Simulation summary

Calculations on a neutral F atom interacting with a neutral Zn atom in vacuum (lowest-energy electronic state found) with scalar-relativistic r2SCAN yield an energy of the HOMO with the atoms 1 Å apart of -3.51 eV, an energy of the HOMO with the atoms 1.1 Å apart of -4.27 eV, an energy of the HOMO with the atoms 1.2 Å apart of -4.78 eV, an energy of the HOMO with the atoms 1.3 Å apart of -5.16 eV, an energy of the HOMO with the atoms 1.4 Å apart of -5.46 eV and an energy of the HOMO with the atoms 1.5 Å apart of -5.72 eV.
Calculations on Ru4Al3B2 [P4/mmm, tetragonal] (r2SCAN-optimized geometry) with HSE06 yield an areal ballistic conductance for transport normal to the (001) plane of 0.325 ×10¹⁵ S/m², an areal ballistic conductance for transport normal to the (100) plane of 0.238 ×10¹⁵ S/m², an areal ballistic conductance for transport normal to the (110) plane of 0.236 ×10¹⁵ S/m², an areal ballistic conductance for transport normal to the (101) plane of 0.319 ×10¹⁵ S/m² and an areal ballistic conductance for transport normal to the (111) plane of 0.313 ×10¹⁵ S/m².
With r2SCAN, we obtain for an O atom (bonded to 2 Ga and 1 Zn; 2.81 Å from the defect) at an O vacancy holding one H (charge -1; as H on metal; the missing O was bonded to 1 In, 2 Ga and 1 Zn; nearest metals Ga at 2.0 Å, Zn at 2.0 Å, Ga at 2.2 Å, In at 2.4 Å and Zn at 3.3 Å) in a-InGaZnO4 (remark: such values missed their lab check; a learned potential made the glass; it may ionize in a larger cell; metals trap two of the electrons, and in HSE06 such forms are almost never as stable as charge +1) a C_Q(¹⁷O) of 4.41 MHz and an asymmetry parameter of the nuclear quadrupole interaction of 0.73.
With transition-state theory on rev-vdW-DF2//r2SCAN+rVV10, we obtain for the reaction [CH3O3S]* + HfCp(NMe2)3 → NMe2* + [CH3O3S]Hf(C5H5)(NMe2)2 (HfCp(NMe2)3 = (cyclopentadienyl)tris(dimethylamido)hafnium) at a full inhibitor layer of methanesulfonic acid (bound by MeSO3H + OH* → CH3SO3* + H2O; 3.4 per nm²) on amorphous SiO2 with 4.1×10¹⁴ OH/cm² (lateral cell area 1.45 nm², under 10 Pa of gas) (remark: not checked against measurements; an unconfirmed saddle; one patch of a glass that a learned potential made; the slab has a lower form; with estimated vibrations) an Arrhenius parameter E_a for the rate constant from the adsorbed state at 250 °C of 1.54 eV, a log10 of the surface reaction rate constant relative to the adsorbed state, k in s⁻¹, T = 250 °C of -4.6, a log10(k_rev/s⁻¹) at 250 °C of -6.3 and a log10 of the reactive sticking coefficient at 250 °C of -18.3.
With r2SCAN+rVV10, we obtain for CH3 adsorbed on Si(100)-(2×1), with one OH and one H on each dimer, and every OH on the same side of the row (coverage 0.85 per nm², reacted: CH4 (with H from the surface, unbound)) (remark: not checked against measurements; other products may be lower) a reactive chemisorption energy, gas-phase reference (negative = exothermic) of -1.35 eV.
Calculations on Ru(0001) with adsorbed CH3C(CH3)C(CH3)CH3 with rev-vdW-DF2 (remark: this method missed its lab check on binding energies) yield a ΔG_ads (harmonic approximation, 200 °C, 10 Pa) of 0.17 eV, a ΔG_ads (harmonic approximation, 300 °C, 10 Pa) of 0.46 eV and a ΔG_ads (harmonic approximation, 400 °C, 10 Pa) of 0.75 eV.
Calculations on CoCp(CO)2 adsorbed on fluorinated monoclinic HfO2(001), with 7.6 bridging F per nm² (adsorbed as the whole molecule, 0.95 per square nanometre) with RPBE-D3//r2SCAN+rVV10 (remark: not checked against measurements; one of several forms of this termination; the surface is metastable, as it has a lower form) yield an energy of adsorption, negative when adsorption is favorable of -0.56 eV.
Calculations on a surface Mo atom (bonded to 10 Mo, and to O, C and Cu of the adsorbate; level with the adsorbate-free surface's top heavy atom) beside the adsorbed product of the step Cu(acac)2 → Cu(acac)* + acac* on clean Mo(110) surface (0.89 nm⁻² coverage) with r2SCAN+rVV10 (remark: the product may have lower forms) yield a shortest Mo–Mo bond length of 2.59 Å, a longest Mo–Mo bond length of 3.25 Å, a r(Mo_surf–O_ads) of 2.10 Å, a r(Mo_surf–C_ads) of 2.44 Å and a r(Mo_surf–Cu_ads) of 2.59 Å.
Calculations on a Si atom (bonded to 1 F at 1.58 Å and 3 O at 1.60 to 1.62 Å; bonded to the added F; 3.8 Å into the amorphous SiO2 from the interface) at an O dangling bond (backed by one Si) with F in place of the O (charge 0; 5.4 Å into the amorphous SiO2 from the interface) in a stack of SiO2 on Si(001) (model 3) with HSE06 ΔSCF (remark: atoms' shifts narrowly missed their lab check; one small model of the interface; the frozen core made Si's shifts 12% too large in test molecules) yield a Si 2p core-level shift relative to the same atom in the defect-free structure of 0.67 eV.
With ωB97M-V/C-PCM//B3LYP-D4, we obtain for the hydrolysis of the Si–C bond in Si(OH)3-CH2SiH3 (a cluster model of SiC or SiCO) by water in aqueous solution (4 further explicit waters, in pure water, an alternative to the lowest path found, dissociative path) (remark: this method missed its lab check; rough, as a constrained structure stands in for a saddle) a Gibbs free energy of activation ΔG‡ at 25 °C for the greatest climb from the reactants or any previously reached minimum of 211.9 kJ mol⁻¹.
With r2SCAN-D4/SMD//B3LYP-D4, we obtain for the splitting of the silicon model compound Si(OH)3-SiH3 at the Si-Si bond by the OH⁻ anion in water (associative pathway, 6 additional explicit waters, etchant concentration 1 mol/L) (remark: this method missed its lab check) a free energy of the pre-reaction complex with respect to the isolated reactants at 25 °C of -26.4 kJ mol⁻¹, a ΔG at 25 °C from the separated reactants to the first transition state (Si–O bond formation with hydrogen transfer) of 30.8 kJ mol⁻¹, a ΔG(INT1, adduct) at 25 °C relative to separated reactants of 12.0 kJ mol⁻¹, a free energy of the second transition state (Si–Si bond breaking) with respect to the isolated reactants at 25 °C of 18.7 kJ mol⁻¹, a relative Gibbs energy ΔG of INT2 (bond cleaved, incoming group bound to the central atom, 25 °C, separated reactants as zero) of -26.9 kJ mol⁻¹ and a G(TS3, H transfer) − G(isolated reactants) at 25 °C of -25.4 kJ mol⁻¹.
Calculations on the band of the symmetric Si-H stretch of SiH3 bonded to O (one mode per cell) at the reacting site after the step O-H* + SiH3(NSi2H6) → O-SiH3* + disilazane on hydroxylated α-Al2O3(0001), with 15.3 bridging OH per nm² (1.4 nm² cell) with PBEsol (remark: not checked against measurements; the product may have lower forms; rough, from few k-points) yield an IR band intensity per simulation cell (sum over both field directions parallel to the surface) of 74 km/mol.